Cc Cu2SnS3(010) covered by Pm-3m K3AuO(110) by r²SCAN+rVV10 -> work of interfacial separation 1.09 J/m^2, shortest interatomic distance across the interface 1.95 Å, interfacial dipole -3.15 eV
P-62m Pd2Ge(10-10) covered by Im-3m Na(110), fit 2 by r²SCAN+rVV10 -> work of interfacial separation 1.51 J/m^2, shortest interatomic distance across the interface 2.80 Å, contact potential -1.87 eV
Pnma GeS(001) covered by F-43m SiC(110), fit 2 by r²SCAN+rVV10 -> work of interfacial separation 1.51 J/m^2, shortest interatomic distance across the interface 1.98 Å, interfacial dipole 1.10 eV
P42/nmc ZrO2(100) covered by P21/m HfSe3(001) by r²SCAN+rVV10 -> work of interfacial separation 0.575 J/m^2, shortest interatomic distance across the interface 3.03 Å, interfacial dipole -0.700 eV
Fm-3m Cu(100) on I41/a HfGeO4(001) by r²SCAN+rVV10 (remark: this method failed a lab check: work of separation) -> work of interfacial separation 0.952 J/m^2
R3m InSe(0001) covered by P-3m1 Ta2C(0001) by r²SCAN+rVV10 (remark: this method failed a lab check: work of separation) -> work of interfacial separation 1.91 J/m^2
P4/mmm Sr2Nb5O9(001) covered by Pa-3 PdAs2(100) by r²SCAN+rVV10 -> work of interfacial separation 1.43 J/m^2, shortest interatomic distance across the interface 3.12 Å, contact potential 4.24 eV
Fm-3m Al(100) on P21/c MoO2(010), fit 4 by r²SCAN+rVV10 -> work of interfacial separation 2.43 J/m^2, shortest interatomic distance across the interface 1.72 Å, contact potential -1.71 eV
F-43m CdS(110) covered by Pm-3m MgPd(110) by r²SCAN+rVV10 (remark: this method failed a lab check: work of separation) -> work of interfacial separation 1.15 J/m^2
P63/mmc GaSe(0001) covered by P42/mnm IrO2(100), fit 2 by r²SCAN+rVV10 (remark: this method failed a lab check: work of separation) -> work of interfacial separation 0.547 J/m^2
P-6m2 GaSe(0001) covered by Fm-3m Pd(100) by r²SCAN+rVV10 (remark: this method failed a lab check: work of separation) -> work of interfacial separation 1.27 J/m^2
P63/mmc K3As(0001) covered by I41/amd Sn(100) by r²SCAN+rVV10 (remark: this method failed a lab check: work of separation) -> work of interfacial separation 0.796 J/m^2
I-42m Cu2HgSiTe4(110) covered by I4/mcm SrS2(112), fit 3 by r²SCAN+rVV10 -> work of interfacial separation 0.791 J/m^2, shortest interatomic distance across the interface 2.24 Å, interfacial dipole -1.04 eV
F-43m InSb(110) on Fm-3m PrN(100) by r²SCAN+rVV10 -> work of interfacial separation 0.580 J/m^2, shortest interatomic distance across the interface 2.22 Å, interfacial dipole 1.61 eV
Pm-3m FeCo(110) covered by R-3m LiPb(01-12) by r²SCAN+rVV10 -> work of interfacial separation 2.09 J/m^2, shortest interatomic distance across the interface 2.55 Å, contact potential -1.23 eV
Cmcm BaZnOS(011) on Fm-3m RbI(100) by r²SCAN+rVV10 -> work of interfacial separation 0.331 J/m^2, shortest interatomic distance across the interface 2.91 Å, interfacial dipole 0.180 eV
P63/mmc Ta4AlC3(0001) on Im-3m W(111), fit 4 by r²SCAN+rVV10 -> work of interfacial separation 4.62 J/m^2, shortest interatomic distance across the interface 2.55 Å, contact potential 0.718 eV
P63/mmc WSe2(0001) covered by I-42d ZnSnP2(101) by r²SCAN+rVV10 -> work of interfacial separation 0.212 J/m^2, shortest interatomic distance across the interface 2.95 Å, interfacial dipole 0.204 eV
P63/mmc Ti3Al(0001) on I4/mmm MoSi2(110), fit 4 by r²SCAN+rVV10 -> work of interfacial separation 4.26 J/m^2, shortest interatomic distance across the interface 2.47 Å, contact potential -0.0371 eV
Fm-3m RbCl(100) on R3m GeTe(11-20) by r²SCAN+rVV10 -> work of interfacial separation 0.202 J/m^2, shortest interatomic distance across the interface 3.01 Å, interfacial dipole -0.684 eV
Pnma YCuS2(100) covered by I41/a CaZnF4(112), fit 2 by r²SCAN+rVV10 -> work of interfacial separation 1.06 J/m^2, shortest interatomic distance across the interface 2.10 Å, interfacial dipole -0.727 eV
R-3m RbTbS2(0001) covered by P-3m1 MgI2(0001) by r²SCAN+rVV10 -> work of interfacial separation 0.155 J/m^2, shortest interatomic distance across the interface 3.84 Å, interfacial dipole 0.551 eV
R-3 Y6WO12(10-11) covered by R-3 MgTiO3(0001) by r²SCAN+rVV10 -> work of interfacial separation 2.37 J/m^2, shortest interatomic distance across the interface 1.87 Å, interfacial dipole -0.804 eV
I41/amd Sn(110) on Pm-3m MgPd(100), fit 3 by r²SCAN+rVV10 -> work of interfacial separation 2.74 J/m^2, shortest interatomic distance across the interface 2.66 Å, contact potential -0.00322 eV